Task: estimate the DFT-r2SCAN result for a Ga dangling bond (backed by three N) with added O near the interface of SiO2 on the polar faces of GaN (0.6 Å into the GaN from interface 1, the Ga face, (0001), of GaN against SiO2) (remark: one site in one model; the site was built around H, so may be tight; a lower structure may be missing; the passivant also bonds to other atoms; a nearby site is lower; a lower state of another sort isn't counted; not checked against measurements).
Answer: binding energy (positive if bound) relative to a free O atom (charge +1 before and after) 2.39 eV and binding energy (positive if bound) relative to a free O atom (Fermi level at the VBM of GaN) 2.39 eV

Task: estimate the DFT-r2SCAN result for a Si dangling bond (backed by two Ge and one O) with added O near the interface of HfO2/SiO2 on Si0.75Ge0.25(001) strained to Si (0.4 Å into the Si0.75Ge0.25 from interface 4, the lower (001) face of Si0.75Ge0.25 against SiO2) (remark: one site in one model; the site was built around H, so may be tight; a lower structure may be missing; not checked against measurements).
Answer: binding energy (positive if bound) relative to a free O atom (charge 0 before and after) 6.13 eV